Calculated properties

An O atom (bonded to 3 In and 1 Ga; to 3 In without the defect; 2.24 Å from the defect) at an O vacancy with one H 2.1 Å away (charge -1; as H on metal; the missing O was bonded to 2 In and 1 Ga; the metals nearest to the vacant site are Ga at 1.6 Å, In at 2.0 Å, In at 2.2 Å, In at 3.7 Å and Ga at 3.7 Å) in a-In-Ga-O (cation ratio In:Ga = 1:1) was studied in r²SCAN (remark: not checked against measurements; a learned potential made the glass; it may ionize in a larger cell; metals trap two of the electrons, and in HSE06 such forms are almost never as stable as charge +1; without the cell's charged background, about 0.2 eV higher per unit of positive charge; with the core hole its sign may differ), where its initial-state contribution to the O 1s binding energy shift from the average over O atoms in the defect-free film equals -0.22 eV and its initial-state O 1s core-level binding energy shift relative to the same atom in the defect-free structure equals 0.06 eV.
Within ωB97M-V//ωB97X-D3(BJ), the vapor-phase ligand metathesis of TiF₄ with BBr₃ giving TiBrF₃ and BBr₂F (remark: not checked against measurements) is found to have a H(TS) − H(separated reactants) at 298 K on the singlet (S = 0) surface of 14.6 kJ/mol.
Within r²SCAN, Ga on Si's site next to S on C's site in 4H-SiC (space group P63mc) (4H polytype, charge +1, Cs symmetry, atom: the defect's S, with 3 Si and 1 Ga as neighbours) is found to have an Einstein wavenumber ν̃_E in the stiffest direction with the remaining atoms held fixed of 428 1/cm, an Einstein-oscillator wavenumber ν̃_E for one atom vibrating along its second-stiffest axis in an otherwise rigid lattice of 426 1/cm and a ν̃_E (softest axis, all other atoms fixed) of 406 1/cm.
Within r2SCAN+rVV10//rev-vdW-DF2, the reaction Ru(chd)(CO)* → Ru(chd)* + CO* on Al/Ru-terminated RuAl(110) (chd: 1,3-cyclohexadiene) (remark: the same calculation in rev-vdW-DF2 missed its lab check; the slab's lower magnetic state isn't used) is found to have an energy barrier for the surface reaction from the adsorbed initial state of 0.45 eV.
An O atom (bonded to 1 In and 3 Ga; to 3 Ga without the defect; 2.74 Å from the defect) at interstitial H (charge -1; as H on metal; nearest metals Ga at 1.5 Å, Ga at 2.7 Å, Ga at 2.8 Å, Ga at 2.9 Å and Ga at 3.1 Å) in a-In-Ga-O (cation ratio In:Ga = 1:5) was studied in r²SCAN (remark: such values missed their lab check; a learned potential made the glass; usually not the lowest form at this charge), where its nuclear quadrupole coupling constant C_Q of ¹⁷O equals 2.95 MHz and its quadrupolar asymmetry parameter η_Q equals 0.35.
layered hexagonal AlN co-doped with 16.7 cat% Zn and 16.7 cat% Hf, held flat (in-plane lattice fixed to that of wurtzite (0001) at 0% biaxial strain, one Al₃₂Zn₈Hf₈N₄₈ special quasirandom structure) was studied in r2SCAN+rVV10, where its effective coordination number of nitrogen equals 3.4 and its average bond length of N equals 1.877 Å.
Within r²SCAN, W at the coincidence interface of Ir(111) with bcc Ta(110) (substituting on the most open Ir site, one solute atom per 0.77 nm², matched at 6:5 surface cells, rotated by 19.5°, Ta strained by 0.8% and -1.3%) (remark: not checked against measurements; an idealized interface, with no sites tried inside the Ta) is found to have a segregation energy relative to a substitutional site in bulk Ir (negative = favorable segregation) of 1.06 eV.
Within HSE06-D3(BJ)//r2SCAN+rVV10, the reaction SiHCl3(g) → SiCl3* + H* (dissociative adsorption; SiCl3 goes to the Sn atom and H to the Ge atom) at neighbouring atoms of two dimers in one row (bare Ge and bare Sn) on bare germanium (001) wafer surface, 2×1 reconstructed (periodic surface cell, 2.56 nm²) (remark: not checked against measurements) is found to have a reactant adsorption energy (negative if bound) of -0.60 eV and an energy of the product relative to the separated reactants of -1.24 eV.
Within r²SCAN, cleavage along a (100) plane decorated with C interstitials in Mo (space group Im-3m, #229) (C areal density 2.52 nm⁻², i.e. 1 per 4 in-plane primitive cells, uncharged cell, interlayer spacing 1.58 Å at the cut) (remark: r2SCAN probably overstates the clean faces' magnetism) is found to have a cleavage stress σ at an opening of 0.25 Å (unrelaxed) of 31.2 GPa, a cleavage stress σ at an opening of 0.45 Å (unrelaxed) of 39.1 GPa, a cleavage stress σ at an opening of 0.58 Å (unrelaxed) of 40.1 GPa, a cleavage stress σ at an opening of 0.65 Å (unrelaxed) of 39.8 GPa, a cleavage stress σ at an opening of 0.9 Å (unrelaxed) of 36.0 GPa and a cleavage stress σ at an opening of 1.4 Å (unrelaxed) of 25.4 GPa.
Hf on Zr's site next to La on Zr's site in monoclinic ZrO2 (space group P21/c) (charge 0, spin 1/2, about C1 symmetry, nucleus: Zr with 7 O at 2.04 to 2.25 Å, 3.19 Å from the atom with the most spin) was studied in DD-PBE0 on HSE06 geometries (remark: a lower, rearranged state exists; the isotropic part lacks core polarization), where its b(⁹¹Zr) (axial hf coupling, A∥ = a + 2b) equals 0.14 MHz.
Within r²SCAN, an O atom (neighbours Zn at 1.91 Å (which has 4 O), Zn at 2.00 Å (5 O), In at 2.11 Å (6 O), Zn at 2.40 Å (5 O)) in amorphous In-Zn oxide (In:Zn = 1:2) (defect-free, quenched sample 3) (remark: not checked against measurements; a learned potential made the glass) is found to have an initial-state contribution to the O 1s binding energy shift from the average over O atoms in the defect-free film of -0.85 eV.
one Li atom on free-standing pristine monolayer 1H-WSe2, at 6% biaxial tension was studied in RPBE on r2SCAN+rVV10 geometries (remark: the same calculation in r2SCAN+rVV10 missed its lab check), where its depth of the deepest binding site below the free-atom energy (positive if bound) equals 1.55 eV and its relative energy of the permeation transition state (reference: isolated atom) equals 0.70 eV.
An O atom (bonded to 3 Pt of the surface) of adsorbed atomic O on clean Pt(111) (adsorbed at an areal density of 0.94/nm²) was studied in RPBE ΔSCF on r2SCAN+rVV10 geometries (remark: not checked against measurements), where its O 1s BE shift from O with 2 bonded H neighbors in H₂O vapor (WF of the adsorbate-free surface added) equals -4.31 eV.
A C atom (in a molecule with no bond to the surface; bonded to 3 H and Si; one of 3 alike) of intact adsorbed SiMe3(OEt) on hydroxylated α-Al2O3(0001), with 15.3 bridging OH per nm² (coverage 0.73 per nm²) was studied in HSE06 ΔSCF on r2SCAN+rVV10 geometries (remark: not checked against measurements), where its core-level C 1s binding-energy shift (relative to C bonded to 3 H and Si in gaseous SiMe3(OEt)) equals -0.78 eV.
the vapor-phase ligand metathesis of SnCl₂ with GeH₄ giving SnHCl and GeH₃Cl was studied in transition-state theory with Eckart tunneling on r2SCAN-D4//ωB97X-D3(BJ) (remark: not checked against measurements), where its log10 of the bimolecular rate constant in cm³/(molecule·s) at 100 °C (high-pressure limit) equals -25.8, its log10 of the bimolecular rate constant in cm³/(molecule·s) at 200 °C (high-pressure limit) equals -23.1, its log10 of the bimolecular rate constant in cm³/(molecule·s) at 300 °C (high-pressure limit) equals -21.3 and its log10 of the bimolecular rate constant in cm³/(molecule·s) at 400 °C (high-pressure limit) equals -20.1.
Within HSE06+D3(BJ)//r2SCAN+rVV10, a single Zn adatom on bare InP(110) (remark: the same calculation in r2SCAN+rVV10 missed its lab check on metal adatoms; the adatom is metastable, as it's lower once it enters or rearranges the surface) is found to have an E_b of the adatom relative to the free atom (negative = bound) of -1.045 eV.
The ligand transfer O* + CCl4 → O-CCl3* + Cl*, which hands Cl to a top Ga atom (originally bonded to 3 O) on bare (010) face of beta-phase Ga₂O₃ (1.37 nm^2 surface supercell) was studied in RPBE//r2SCAN+rVV10 (remark: not checked against measurements; includes a rearrangement of the surface; the surface is metastable, as it has a lower form), where its E(product) − E(separated reactants) equals -2.12 eV.
A Si atom (in Cl2HSi; bonded to H and 2 Cl, and to O of the surface) of reacted SiHCl3 (split into Cl2HSi (on O) and Cl (on Zn)) on hydroxylated wurtzite ZnO(0001), with 5.6 bridging OH per nm² (coverage 0.92 per nm²) was studied in HSE06 ΔSCF on r2SCAN+rVV10 geometries (remark: not checked against measurements; the slab has an unscreened polarization field; other products may be lower), where its ΔE_b(Si 2p3/2) relative to the Si site with bonds to H and 3 Cl in an isolated SiHCl₃ molecule equals -3.76 eV.
the decomposition of surface-bound SiH₂Cl₂ to surface-bound SiH₂Cl and Cl on Si-terminated NiSi₂(111) bearing an Cl precoverage of 8.7 per nm² (cell cross-section 1.15 nm^2) was studied in rev-vdW-DF2 (remark: this method missed its lab check on clean surfaces' barriers; the surface itself rearranges; the barrier may be too high, as the path starts above the reactants' lowest state; the layer rearranges into a higher form than its reference, and a lower one may exist), where its energy barrier for the surface reaction from the adsorbed initial state equals 3.06 eV.
Within rev-vdW-DF2//r2SCAN+rVV10, the reaction SiH2CH3* + H* → SiH2* + CH4(g) (elimination from an adsorbed fragment; the group's CH3 leaves with the other site's H) at two neighbouring rebonded atoms at a step's foot (Si-SiH2CH3 and Si-H) on otherwise H-covered Si(001)-2×1 with rebonded SB steps (4.73 nm² cell) (remark: not checked against measurements; other bonds change too; the path's product lies well above the lowest) is found to have a reverse barrier from the adsorbed products of 1.57 eV.
Within G0W0@ωB97X-D3(BJ)//ωB97X-D3(BJ), gaseous Nb(CF3)Cl4 (name: tetrachloro(trifluoromethyl)niobium) (remark: not checked against measurements) is found to have a binding energy of occupied level 7, counted from the highest, with levels of like energy grouped of 13.6 eV, a binding energy of occupied level 8, counted from the highest, with levels of like energy grouped of 13.6 eV, a binding energy of occupied level 9, counted from the highest, with levels of like energy grouped of 14.3 eV, a binding energy of occupied level 10, counted from the highest, with levels of like energy grouped of 14.7 eV, a binding energy of occupied level 11, counted from the highest, with levels of like energy grouped of 15.2 eV and a binding energy of occupied level 12, counted from the highest, with levels of like energy grouped of 15.8 eV.
Within r²SCAN, a vacancy of O next to interstitial H in hexagonal La2O3 (space group P-3m1) (charge +1, on the O site with 6 La at 2.73 Å) (remark: such values missed their lab check, which had only other elements; the H fills the vacancy) is found to have a mean initial-state La 3d binding energy shift of 6 atoms at 2.8 Å from the defect centre, relative to the pristine crystal of 0.14 eV.
Within r²SCAN, an isolated [100] wire in vacuum, 0.42 nm in diameter, of ZrSi₂ (space group Cmcm, #63) (wire stoichiometry ZrSi₂, 3 atoms in the 1D unit cell, temperature 300 K, axial current flow) (remark: not checked against measurements; magnetic here, unlike the bulk, perhaps spuriously; another spin state competes) is found to have a ballistic conductance G_b of 1.42 G₀, a conductance per unit cross-section in the ballistic limit of 0.807 ×10¹⁵ S/m², a ballistic conductance per unit area normalised by its bulk value of 2.43, a conductivity normalised by its bulk value at the same constant τ of 1.81 and a relative contribution of the majority spin channel to the total ballistic conductance of 65 %.
Within r2SCAN+rVV10//rev-vdW-DF2, the reaction CH3N(CH3)CH2CH2N* → CH3N(CH2)CH2CH2N* + H* on Co/Si-terminated CoSi2(110) (remark: the same calculation in rev-vdW-DF2 missed its lab check) is found to have an energy barrier for the surface reaction from the adsorbed initial state of 1.04 eV.